DFT results

gas-phase dissociative ionization e⁻ + SiMe3(OMe) → SiMe3⁺ + OCH3 + 2 e⁻ by PBE0-D3(BJ)//ωB97X-D3(BJ) (remark: not checked against measurements) -> thermochemical reaction threshold ΔE(0 K) 10.97 eV
gas-phase EI fragmentation ScCl3(PH3) + e⁻ → [ScCl2(PH3)]⁺ + Cl + 2e⁻ by PBE0-D3(BJ)//ωB97X-D3(BJ) (remark: not checked against measurements) -> thermochemical reaction threshold ΔE(0 K) 11.46 eV
gas-phase dissociative ionization e⁻ + InCl2(Me-amd) → InCl2 + Me-amd⁺ (rearranged) + 2 e⁻, Me-amd: N,N'-dimethylacetamidinato by ωB97M-V//ωB97X-D3(BJ) (remark: not checked against measurements) -> thermochemical reaction threshold ΔE(0 K) 11.71 eV
reaction of TiCl4 with SiH2Cl2 to form Ti(SiHCl2)Cl3 and HCl in the gas phase by PBE0-D3(BJ)//ωB97X-D3(BJ) (remark: not checked against measurements) -> H(products) − H(reactants) at 298 K 150.1 kJ mol⁻¹
Cl-terminated m-HfO2(-111) (9.2 Cl nm⁻²), ligand transfer Cl* + Hacac → acac* + HCl, which hands acac to a top Hf atom (originally bonded to 4 O and 3 Cl), 1.31 nm² supercell by HSE06-D3(BJ)//r²SCAN+rVV10 (remark: not checked against measurements; includes the strain of a crowded layer) -> energy of adsorption before the reaction step (negative if bound) -0.62 eV
aqueous half-reaction [MoOF5]⁻ + H⁺ + e⁻ ⇌ [MoF5(OH)]⁻ by LC-ωPBE-D3(BJ)/SMD//B3LYP-D4 with no outer waters (remark: the same calculation in ωB97M-V/SMD missed its lab check; the method's mean absolute error on like measurements is 0.44 V) -> E° vs SHE 0.35 V
diffusion of the Ni vacancy along the (011) twin boundary in MnP-type NiSi by DFT (r2SCAN) (remark: not checked against measurements) -> [100] migration barrier 2.01 eV, [01-1] migration barrier 1.88 eV, minimum migration barrier over directions, relative to the bulk value -0.24 eV, migration barrier in the easiest direction minus the bulk's, plus the segregation energy -0.48 eV
CaPd2Si2 (I4/mmm), r2SCAN-optimized geometry by r²SCAN + spin-orbit coupling + Boltzmann transport with a constant relaxation time (remark: the same calculation in r2SCAN missed its lab check on Hall coefficients for a constant mean free path; a component's sign depends on the scattering that is assumed) -> ordinary low-field Hall coefficient RH for B ∥ a at 295 K (negative for electrons) 1.16 ×10⁻¹⁰ m³/C, low-field ordinary Hall coeff. (295 K, B ∥ c, n-type negative) -0.315 ×10⁻¹⁰ m³/C, orientation-averaged normal Hall coefficient at 295 K (low field, negative for n-type conduction) 0.667 ×10⁻¹⁰ m³/C
α-quartz SiO2 (P3221), Pt on Si's site, net spin 1 μB at charge +1 and 2 μB at charge 0 by DFT (r2SCAN) (remark: the spin is unsure; a lower electronic state was found; such barriers missed their lab check, and real ones can be far lower) -> classical hole capture barrier at charge 0 from the configuration coordinate diagram 0.00 eV, Eb (Marcus), hole capture, q = 0 0.01 eV
(111) surface of silicon with one H atop every top-layer Si atom, etch step (*Si)GeI3 + HF(g) → *SiH + GeI3F(g) (HF breaking the last Ge-Si back bond), 1.15 nm² supercell by rev-vdW-DF2//r²SCAN+rVV10 (remark: r2SCAN+rVV10 missed its lab check on barriers) -> energy barrier from the adsorbed state 2.19 eV, ETS − E_separated reactants 1.95 eV, reverse activation barrier relative to the adsorbed products 1.98 eV
InGaZnO4 in the amorphous phase, Zn atom (neighbours O at 1.92, 1.96, 2.11 and 2.20 Å; nearest metal Ga at 2.78 Å; 2.53 Å from the defect) at interstitial H (charge +1; as a hydroxyl; nearest metals Zn at 2.4 Å, Zn at 2.5 Å, Zn at 2.5 Å, In at 2.7 Å and Ga at 2.9 Å) by HSE06 on r²SCAN geometries (remark: such values missed their lab check; a learned potential made the glass) -> nuclear quadrupole coupling constant C_Q of ⁶⁷Zn 30.2 MHz, EFG tensor asymmetry 0.81
PO adsorbed on Co(0001) by rev-vdW-DF2 (remark: this method missed its lab check) -> formation energy relative to H2O(g), PH3(g) and H2(g) -1.52 eV
elementary step CH3CHOH* + * → CH2CHOH* + H* on Ru(0001) by harmonic transition-state theory on optB88-vdW//rev-vdW-DF2 (remark: the same calculation in rev-vdW-DF2 missed its lab check on barriers) -> log10 of the forward rate coefficient in s⁻¹ at 200 °C 8.5, log10 of the forward rate coefficient in s⁻¹ at 300 °C 9.3, log10 of the forward rate coefficient in s⁻¹ at 400 °C 9.9, log₁₀(k_−1/s⁻¹), reverse step, per site with θ = 1 for each reacting adsorbate, T = 300 °C 5.9
LaF3(0001), reaction La* + F* + HI(g) → LaI* + HF(g) at a top La atom (originally bonded to 9 F), 1.33 nm² cell by HSE06-D3(BJ)//r²SCAN+rVV10 (remark: not checked against measurements) -> ΔE_rxn for the ligand-uptake step -0.43 eV
gas-phase dissociative ionisation to a cation made up of loosely bound fragments (InH3(CO) + e⁻ → InH3⁺ + CO + 2e⁻) by r²SCAN-D4//ωB97X-D3(BJ) (remark: not checked against measurements) -> thermochemical reaction threshold ΔE(0 K) 9.78 eV
Pca21-phase HfO2 doped with 12.5% Gd and 6.25% Ge (cation-site basis) and containing 3.12% compensating O vacancies (O-site basis), fully relaxed Hf26Gd4Ge2O62 supercell, one special quasi-random structure by DFT-PBEsol (remark: not checked against measurements) -> BH 189 GPa, Hill average of the shear modulus, μH 81 GPa
(Mg, Si)-codoped w-AlN with Mg on 25% and Si on 25% of cation sites, fully relaxed Al24Mg12Si12N48 supercell, one special quasi-random structure by r²SCAN+rVV10 -> static dielectric constant perpendicular to c at fixed strain 8.25, ε33^S (static) 9.44
bare (111)-oriented gold surface, ordered monolayer of the carboxylic acid C13H26O2 (R-COOH → RCOO* + ½ H2, R = dodecyl), molecules packed at 3.92 per nm², 2 to a cell by optB88-vdW on rev-vdW-DF2 geometries (remark: not checked against measurements; without the herringbone reconstruction) -> reaction energy per molecule relative to the uncoated surface and gas-phase molecules (negative = favorable) -1.11 eV
4H-silicon carbide, Mn on the Si site, Si(h) site, total magnetization 2 μ_B (q = +1) and 3 μ_B (q = 0) by hybrid DFT (HSE06) (remark: such energies were too low in their lab check) -> vertical transition energy for radiative electron capture, initial charge state +1 1.70 eV, vertical photoionization energy for electron emission from charge state 0 2.46 eV, photon energy of vertical emission on hole capture at charge 0, if radiative 0.68 eV, optical ionization energy (vertical) for hole detrapping from charge +1 1.44 eV
gaseous GeEtCl, name: chloro(ethyl)germanium by ωB97M-V without VV10//ωB97X-D3(BJ) (remark: not checked against measurements) -> electronic contribution to the mean static polarizability 11.0 Å³
hydroxylated MgO(111) whose bridging OH density is 13.1 nm⁻², reaction OH* + CF3COOH → O2CCF3* + H2O (surface group's replacement), 0.91 nm² supercell by RPBE//r²SCAN+rVV10 (remark: not checked against measurements) -> energy of adsorption before reaction, with negative values for bound states 0.19 eV, reaction energy with both reactants and products at infinite separation -0.25 eV, E(adsorbed products) − E(separated reactants), before desorption -0.46 eV, energy needed to release the adsorbed product into the gas phase 0.21 eV
(Ca, Hf)-codoped w-GaN with Ca on 8.33% and Hf on 8.33% of cation sites, (0001) film, -2% biaxial strain, one Ga40Ca4Hf4N48 SQS by DFT (r2SCAN) (remark: not checked against measurements) -> static dielectric constant perpendicular to c at fixed strain 9.92, ε33^S (static) 11.96
α-gallium(III) nitride, Ge on the Ga site paired with F on the N site, charge +1, atom: Ge with 3 N at 1.97 to 1.98 Å, part of the defect by r²SCAN ΔSCF (remark: such values missed their lab check) -> Ge 2p core-level shift with respect to Ge_Ga in the +1 charge state -1.44 eV, initial-state Ge 2p binding-energy shift with respect to the Ge_Ga defect with charge +1 -1.20 eV, final-state screening term in ΔEB(Ge 2p) relative to Ge_Ga(q = +1) -0.24 eV
CH3C(CH2)N* → CH3CN* + CH2* on Si-terminated CoSi2(111) by harmonic transition-state theory on RPBE//rev-vdW-DF2 -> log10 of the forward rate coefficient in s⁻¹ at 200 °C -4.5, log10 of the forward rate coefficient in s⁻¹ at 300 °C -1.4, log10 of the forward rate coefficient in s⁻¹ at 400 °C 0.7, log₁₀(k_−1/s⁻¹), reverse step, per site with θ = 1 for each reacting adsorbate, T = 300 °C 4.9